OFR2 run on Sc₄TiN₄ (I4/m) finished: density of states within about 0.2 eV of the Fermi energy = 0.409 states/eV per atom